SevenNet-0 (machine-learned potential) gives tetragonal BaSrIrO4 in #107 a second-order elastic constant C44 of 35.16 GPa, a Poisson's ratio (Voigt–Reuss–Hill average) of 0.348, a polycrystalline longitudinal sound velocity of 4.566 km s⁻¹, a S-wave velocity of the polycrystalline material of 2.204 km s⁻¹ and a ΘD (elastic) of 298.3 K.

MACE-MPA-0+D3(BJ) (machine-learned potential) gives tetragonal MgSn5O6 in #99 a second-order elastic constant C44 of 10.86 GPa and a Poisson's ratio (Voigt–Reuss–Hill average) of 0.332.

PET-OMat-S (machine-learned potential) predicts that Hf4CN2 in I-4m2 has a second-order elastic constant C44 of 119.5 GPa, a Poisson's ratio (Voigt–Reuss–Hill average) of 0.248, a polycrystalline longitudinal sound velocity of 5.471 km s⁻¹, a S-wave velocity of the polycrystalline material of 3.165 km s⁻¹ and a ΘD (elastic) of 438.6 K.

PET-OMat-S (machine-learned potential) gives rhombohedral ordered ZnSe0.5Te0.5 in #160 a second-order elastic constant C44 of 19.82 GPa, a Poisson's ratio (Voigt–Reuss–Hill average) of 0.294, a polycrystalline longitudinal sound velocity of 3.846 km s⁻¹, a S-wave velocity of the polycrystalline material of 2.077 km s⁻¹ and a ΘD (elastic) of 231.2 K.

SevenNet-0 (machine-learned potential) predicts that tetragonal RuCoNiSi6 in #107 has a second-order elastic constant C44 of 22.49 GPa, a Poisson's ratio (Voigt–Reuss–Hill average) of 0.457, a polycrystalline longitudinal sound velocity of 5.790 km s⁻¹, a S-wave velocity of the polycrystalline material of 1.629 km s⁻¹ and a ΘD (elastic) of 230.4 K.

MACE-MPA-0 (machine-learned potential) gives rhombohedral ScInGa2O6 in #146 a second-order elastic constant C44 of 69.91 GPa, a Poisson's ratio (Voigt–Reuss–Hill average) of 0.319, a polycrystalline longitudinal sound velocity of 6.845 km s⁻¹, a S-wave velocity of the polycrystalline material of 3.531 km s⁻¹ and a ΘD (elastic) of 525.1 K.